First-principles data

Crystal & Case & Method & Remark & Adatom adsorption energy vs. free atom, sign chosen so that positive means bound [eV] \\
\hline
lone In ad-atom directly on ZrN(100), with no layer in between & before reaction with the surface & GGA-PBEsol & the same calculation in r2SCAN+rVV10 missed its lab check & 2.36 \\